DFT results

CoNi3Al3 (space group Imm2), (100) surface, 4.0 Å film / GGA-PBEsol / γ_surf: 2.16 J/m2
HfNi2B2 (100) (space group I4/mmm), 5.1 Å thick film / HSE (remark: doubtful: it includes the strain energy of another functional's geometry) / γ_surf: 3.20 J/m2
Pd4Au3Sn (100) (space group I4/mmm), 4.2 Å thick film / GGA-PBEsol / γ_surf: 1.41 J/m2
TaMoO4 (110) (space group I4_1md), 9.7 Å thick film / r2SCAN+D3(BJ)-ATM / γ_surf: 1.53 J/m2
V2Mn3Al (101) (space group P4/mmm), 8.2 Å thick film / MACE-MPA-0 (machine-learned potential) / γ_surf: 2.73 J/m2
Pd4Ag5 (001) (space group I4/mmm), 4.0 Å thick film / DFT-LDA (remark: doubtful: it includes the strain energy of another functional's geometry) / γ_surf: 1.77 J/m2
In2B2PAs3 (space group Cm), (010) surface, 9.3 Å film / PET-OMat-S (machine-learned potential) / γ_surf: 0.22 J/m2
MgAgCl3 (10-11) (space group R-3), 10.7 Å thick film / DFT-LDA (remark: doubtful: it includes the strain energy of another functional's geometry) / γ_surf: 0.38 J/m2
westerveldite (FeAs), (001)-oriented surface, 5.9 Å thick film / r²SCAN (remark: not the ground state; doubtful: it includes the strain energy of another functional's geometry) / γ_surf: 0.94 J/m2
Hf2RuSi2 (100) (space group P4/mbm), 9.4 Å thick film / HSE (remark: doubtful: it includes the strain energy of another functional's geometry) / γ_surf: 2.53 J/m2
L12 TiCo3 (311), 4.3 Å thick film / GGA-PBEsol (remark: doubtful) / γ_surf: 2.86 J/m2
Ru2Co2NiAl5 (010) (space group Amm2), 8.1 Å thick film / HSE (remark: doubtful: it includes the strain energy of another functional's geometry) / γ_surf: 2.17 J/m2
SrSc4Zn5 (101) (space group P4/mmm), 10.0 Å thick film / GGA-PBEsol / γ_surf: 1.40 J/m2
RbCuO2 (100) (space group Cmcm), 4.9 Å thick film / SevenNet-l3i5 (machine-learned potential) / γ_surf: 0.16 J/m2
Hf2CoSi2 (010) (space group C2/m), 7.7 Å thick film / HSE (remark: doubtful: it includes the strain energy of another functional's geometry) / γ_surf: 2.68 J/m2
TlSe-type In0.5Ga0.5Se (100), 12.2 Å thick film / GGA-PBEsol / γ_surf: 0.18 J/m2